Calculated properties

[transition-state theory on rev-vdW-DF2//r²SCAN+rVV10] bare W(110), reaction Ta(NtBu)(NMe2)3 → C10H26N4Ta* + H* (by C-H scission; Ta(NtBu)(NMe2)3 = (tert-butylimido)tris(dimethylamido)tantalum) at a full inhibitor layer of butanethiol (bound by BuSH → C4H9* + S* + ½ H2; 2.7 per nm²), less one molecule per cell,, 1.48 nm² cell, gas at 10 Pa (remark: not checked against measurements; an unconfirmed saddle; assumes that the H is carried off; the inhibitors move aside, over an unknown barrier; with estimated vibrations): log10 of net reaction events per site per second at 150 °C, disregarding competing reactions = -4.7, log10 of net reaction events per site per second at 250 °C, disregarding competing reactions = -5.1, log10 of net reaction events per site per second at 350 °C, disregarding competing reactions = -5.3